Calculations on the reaction [C6H5N]H* + Hf(NMe2)4 → [C6H5N]Hf(NMe2)3* + HNMe2 (Hf(NMe2)4 = tetrakis(dimethylamido)hafnium) at a full inhibitor layer of aniline (bound by aniline → C6H6N* + ½ H2; 4.5 per nm²), less one molecule per cell, on pristine TiN(100) (1.78 nm² slab cell, gas phase at 10 Pa) with transition-state theory on r2SCAN+rVV10 (remark: not checked against measurements; from a constrained structure, not a true saddle; with estimated vibrations) yield a log₁₀ of the net reaction rate per surface site (s⁻¹) at 150 °C, side reactions ignored of -16.5, a log₁₀ of the net reaction rate per surface site (s⁻¹) at 250 °C, side reactions ignored of -14.1 and a log₁₀ of the net reaction rate per surface site (s⁻¹) at 350 °C, side reactions ignored of -12.9.
Calculations on an Al-on-Si substitution paired with interstitial C (Al(Si)–Cᵢ) in 4H-SiC (4H polytype, charge 0, spin 1/2, on the quasi-cubic site of Si, about Cs symmetry, nucleus: Si with 4 C at 1.85 to 1.90 Å, 4.54 Å from the atom with the most spin, mean of 2 alike) with r2SCAN on HSE06 geometries (remark: rough, as it's sensitive to the k-mesh; the isotropic part lacks core polarization) yield a ²⁹Si isotropic hyperfine coupling constant of -14.2 MHz and an axial spin-dipolar term b of the ²⁹Si A-tensor (A∥ = a_iso + 2b) of -0.97 MHz.
With transition-state theory on rev-vdW-DF2//r2SCAN+rVV10, we obtain for the reaction Hf(NMe2)4 → C8H23HfN4* + H* (by C-H scission; Hf(NMe2)4 = tetrakis(dimethylamido)hafnium) at a full inhibitor layer of isopropanol (bound by iPrOH → C3H7O* + ½ H2; 3.8 per nm²) on Ru (0001), bare (1.57 nm² slab cell, gas phase at 10 Pa) (remark: not checked against measurements; an unconfirmed saddle; the inhibitors move aside, over an unknown barrier; with estimated vibrations) an Arrhenius activation energy for reaction from the adsorbed state (250 °C) of 1.09 eV, a base-10 logarithm of the unimolecular rate constant from the adsorbed state in s⁻¹ at 250 °C of -1.9, a log10 of the rate constant of the reverse reaction in s⁻¹ at 250 °C of 6.7 and a log10 of the reactive sticking coefficient at 250 °C of -17.2.
With LAK on r2SCAN geometries, we obtain for an O atom (bonded to 1 Ga and 3 Zn; 2.83 Å from the defect) at an O vacancy holding one H (charge +1; as H on metal; the missing O was bonded to 2 Ga and 1 Zn; nearest metals Ga at 1.7 Å, Zn at 1.8 Å, Ga at 3.0 Å, Zn at 3.5 Å and Zn at 3.5 Å) in a-GaZnO (Ga:Zn = 1:5) (remark: such values missed their lab check; a learned potential made the glass; includes a lasting rearrangement of the glass) a ¹⁷O quadrupole coupling constant (C_Q) of 2.60 MHz.
Calculations on Ir (No. 225) (under uniaxial tension along [111], all other stress components relaxed) with DFT (r2SCAN) yield a lateral strain in the [1-10] direction at 1% elongation of -0.2 %, a lateral strain in the [1-10] direction at 2.5% elongation of -0.5 %, a lateral strain in the [1-10] direction at 5% elongation of -0.9 % and a lateral strain in the [1-10] direction at 7.5% elongation of -1.2 %.
Calculations on a rearranged surface-fluorinated rutile TiO₂(110) slab (terminal F_t and bridging F_br) with HF adsorbed at an areal density of 5.2 nm⁻² (1.15 nm² surface cell) with r2SCAN+rVV10 (remark: a rebuilt layer, which a real surface needn't reach; sensitive to the slab's thickness) yield an avg. Bader partial charge prior to modification, surface Ti binding 1 added F of 2.37 e, an average Bader charge on surface Ti atoms with 1 added F, after surface modification of 2.41 e, a pre-modification mean length of intact back-bonds to F and O at surface Ti sites that receive 1 added F of 1.976 Å and an average length of intact back bonds to F and O after modification, for surface Ti bonded to 1 added F of 1.918 Å.
With one-shot HSE06 on r2SCAN+rVV10 orbitals and geometries, we obtain for a t-HfO₂ (110) slab in vacuum (P42/nmc, 6 cation layers) (hkl in the 3.6 × 3.6 × 5.2 Å cell setting, 4 H₂O/26 Å² adsorbed on each face) (remark: not checked against measurements) an energy measured from the monoclinic (P21/c) bulk and a reservoir of free H₂O at 0 K of -59.2 meV per cation and a parent bulk phase energy with the monoclinic (P21/c) bulk set to zero of 155.5 meV per cation.
With HSE06-D3(BJ)//r2SCAN+rVV10, we obtain for the reaction GeH3Cl(g) → GeH3* + Cl* (dissociative adsorption) at two bonded surface atoms (bare Si and bare Si) on otherwise H-saturated Si(110) (1.25 nm² surface cell) (remark: r2SCAN+rVV10 missed its lab check on barriers) an E_a from the adsorbed state of 0.07 eV, a relative energy of the transition state (zero = separated reactants) of -0.57 eV, a barrier for the reverse reaction of 2.35 eV and an overall kinetic barrier (largest cumulative energy climb between any state and a later one) of 0.07 eV.
Calculations on the gas-phase reaction AlH2(hfac) → AlH2 + hfac (hfac: hexafluoroacetylacetonate) with ωB97M(2)//PBE0-D3(BJ) (remark: not checked against measurements) yield a 298 K enthalpy of reaction of 576.3 kJ mol⁻¹.
With RPBE//rev-vdW-DF2, we obtain for the Mo₂N(001) slab (β phase, Mo/N termination) with CH₂C adsorbed (remark: the same calculation in rev-vdW-DF2 missed its lab check) a formation energy relative to CH₄(g) and H₂(g) of 1.98 eV.
With PBEsol + defect scattering theory, we obtain for a substitutional Mg dopant (Mg(Rh)) in Rh (No. 225) a residual resistivity increase per at.% of defects, dilute limit of 3.10 μΩ cm per at.%.
Calculations on an O atom (bonded to 2 In and 2 Zn; 3.53 Å from the defect) at an O vacancy (charge 0; the missing O was bonded to 1 In and 3 Zn; nearest metals In at 1.7 Å, Zn at 1.8 Å, Zn at 1.9 Å, Zn at 2.3 Å and Zn at 3.4 Å) in amorphous In-Zn oxide (In:Zn = 1:3) with DFT (r2SCAN) (remark: not checked against measurements; a learned potential made the glass; with the core hole its sign may differ) yield an initial-state contribution to the O 1s binding energy shift from the average over O atoms in the defect-free film of -0.06 eV and a defect-induced initial-state shift in the O 1s binding energy of the same atom of -0.12 eV.
Calculations on B on Ge's site next to a vacancy of Si in zinc-blende SiGe (F-43m) (an ordered alloy, in its lowest form at each charge) with hybrid DFT (HSE06) (remark: it may have changed its form; a charge isn't stable at this strain; not checked against measurements) yield an E_v-referenced +1/0 charge-state transition energy at -2% biaxial strain in the (001) plane, most favourable orientation of -0.090 eV.
With rev-vdW-DF2, we obtain for adsorbed SiH₄ on the silicon-terminated (111) surface of CoSi₂ already bearing 3.6 CO per square nanometer (surface cell area 1.12 nm²) a q_ads (Bader) of 0.00 e, a work function change upon adsorption, ΔΦ of -0.12 eV and a highest harmonic vibrational frequency of the adsorbate of 2182 cm^-1.
Calculations on the Σ3 (110) twist grain boundary in CsCl-type IrAl with DFT (r2SCAN) (remark: not checked against measurements) yield a grain boundary energy (γ_gb) of 0.725 J/m2 and an area-normalised excess volume of 0.15 Å.
With RPBE//PBE0-D3(BJ), we obtain for the gas-phase reaction Al(CH3CH(CH2)CH3)2(Me-amd) → Al(CH3CH(CH2)CH2)(Me-amd) + CH3CH(CH3)CH3 (Me-amd: N,N'-dimethylacetamidinate) (remark: not checked against measurements) a 298 K enthalpy of reaction of 41.8 kJ mol⁻¹.